First-principles data

When the zinc interstitial in elemental silicon (charge +1, spin 1/2, about Td symmetry, nucleus: Si with 4 Si at 2.36 Å, 7.08 Å from the atom with the most spin, mean of 4 alike) is calculated with DD-PBE0 on HSE06 geometries (remark: probably depends on the cell's size), the net unpaired spin inside the atomic Voronoi polyhedron is 0.001 electrons.